| Compound | Space group | Case | Functional | Remark | Result |
|---|---|---|---|---|---|
| TiB3 | R-3m, no. 166 | - | MS2 | doubtful: it includes the strain energy of another functional's geometry | formation energy per atom -0.53 eV/atom |
| InAl3BAs5 | R3m | - | DFT-PBEsol | - | mean atomic volume 22.1 Å3/atom |
| C4H8N10O8 | P-1, no. 2 | +3% biaxial strain in the (001) plane | DFT (r2SCAN) | doubtful | hole effective mass mh* harmonically averaged over directions 6.518 m₀ |
| HfMn2Ni9 | I4/mmm | I4/mmm order with 67% unlike pairs | PET-OMat-S (machine-learned potential) | - | incompressibility 171 GPa |